DFT results

Task: estimate the r²SCAN+rVV10 result for LiTlCl4 (space group P-42c).
Answer: mean electron effective mass 0.72 m_e

Q: What does DFT (r2SCAN) give for BaSn(PO₄)₂ (space group No. 12)?
A: The mean electron effective mass is 0.67 m_e.

Task: estimate the r²SCAN+rVV10 result for C₅H₁₀CuO₆ (space group No. 4).
Answer: mean electron effective mass 6.90 m_e

Task: estimate the DFT (r2SCAN) result for monoclinic cadmium hydroxide.
Answer: mean electron effective mass 0.34 m_e

Q: What does DFT (r2SCAN) give for Ba₃Sc₄O₉ (space group No. 166)?
A: The mean electron effective mass is 2.10 m_e.

Task: estimate the DFT (r2SCAN) result for AgIn₂F₇ (space group No. 166).
Answer: mean electron effective mass 0.43 m_e

Q: What does r²SCAN+rVV10 give for C19H15NOS2 (space group P21)?
A: The mean electron effective mass is 4.40 m_e.

Q: What does r²SCAN+rVV10 give for K6AuCl5 (space group C2/m)?
A: The mean electron effective mass is 1.50 m_e.

Q: What does r²SCAN+rVV10 give for LuTeCl (space group No. 59)?
A: The mean electron effective mass is 0.96 m_e.

Task: estimate the DFT (r2SCAN) result for Na₂MnUSe₄ (space group No. 10).
Answer: mean electron effective mass 4.10 m_e

Task: estimate the DFT (r2SCAN) result for Li₄SnSb₂ (space group No. 166).
Answer: mean electron effective mass 0.24 m_e

Q: What does DFT (r2SCAN) give for BaPuTiO₆ (space group No. 163)?
A: The mean electron effective mass is 15.00 m_e.

Q: What does r²SCAN+U give for Ac₂MgFeO₆ (space group No. 12)?
A: The mean electron effective mass is 1.10 m_e.

Task: estimate the DFT (r2SCAN) result for CsAuF3 (space group C2/m).
Answer: mean electron effective mass 1.10 m_e

Task: estimate the r²SCAN+U result for Tl₄Mg₃MnF₁₂ (space group No. 229).
Answer: mean electron effective mass 0.49 m_e

Q: What does r²SCAN+rVV10 give for Cs2SiSe3 (space group C2/m)?
A: The mean electron effective mass is 1.40 m_e.

Q: What does DFT (r2SCAN) give for Li₂MgPd₃O₈ (space group No. 166)?
A: The mean electron effective mass is 1.50 m_e.

Task: estimate the r²SCAN+rVV10 result for Ba₃PtS₂ (space group No. 71).
Answer: mean electron effective mass 0.80 m_e

Q: What does r²SCAN+rVV10 give for SmTeI (space group No. 59)?
A: The mean electron effective mass is 0.80 m_e.

Q: What does r²SCAN+U give for RbCrW₂O₈ (space group No. 164)?
A: The mean electron effective mass is 3.20 m_e.

Q: What does DFT (r2SCAN) give for Rb₂CaSi₄O₁₀ (space group No. 2)?
A: The mean electron effective mass is 0.51 m_e.

Q: What does r²SCAN+rVV10 give for C₅H₁₁NO₂ (space group No. 62)?
A: The mean electron effective mass is 1.90 m_e.

Task: estimate the DFT (r2SCAN) result for CaBiVO₅ (space group No. 2).
Answer: mean electron effective mass 3.40 m_e

Q: What does DFT (r2SCAN) give for LiMgGaF6 (space group P42nm)?
A: The mean electron effective mass is 0.63 m_e.

Q: What does r²SCAN+U give for K₂WF₆ (space group No. 12)?
A: The mean electron effective mass is 13.00 m_e.

Q: What does r²SCAN+rVV10 give for HgNp(SO4)2 (space group P-3m1)?
A: The mean electron effective mass is 6.50 m_e.

Q: What does DFT (r2SCAN) give for LiAcRuH₆ (space group No. 187)?
A: The mean electron effective mass is 1.20 m_e.

Q: What does DFT (r2SCAN) give for Na6HgF8 (space group Fm-3m)?
A: The mean electron effective mass is 0.83 m_e.

Q: What does r²SCAN+rVV10 give for C10H22Br2N2 (space group C2/c)?
A: The mean electron effective mass is 1.50 m_e.

Q: What does r²SCAN+U give for ZnNiO(AsO₄) (space group No. 62)?
A: The mean electron effective mass is 0.81 m_e.

Q: What does r²SCAN+U give for orthorhombic perovskite CaCrO₃?
A: The mean electron effective mass is 9.80 m_e.

Task: estimate the r²SCAN+rVV10 result for Rb2Y2ZrSe6 (space group C2/m).
Answer: mean electron effective mass 0.77 m_e